Calculated properties

Calculations on Pb substituting for Si (4-fold site) in Sr2MgPd4Si3 [P-4m2] (1 in 12) with optB88-vdW yield a near-Fermi-level density of states (DOS, window half-width ≈ 0.4 eV) of 0.512 states/eV per atom.
Calculations on a substitutional Sb impurity at the Si site (SbSi) in FeHfNiSi₂ [No. 119] (substituted fraction x = 1/10) with HSE06 yield a near-Fermi-level density of states (DOS, window half-width ≈ 0.4 eV) of 0.324 states/eV per atom.
Calculations on Ni4Au2Sn7 [C2/m] with vdW-DF3-opt1 yield a near-Fermi-level density of states (DOS, window half-width ≈ 0.4 eV) of 0.392 states/eV per atom.
With PBEsol, we obtain for a neutral Mg antisite on the Ga site (MgGa) in Ga₁₂Mg [No. 204] (supercell of 26 atoms) a near-Fermi-level density of states (DOS, window half-width ≈ 0.4 eV) of 0.384 states/eV per atom.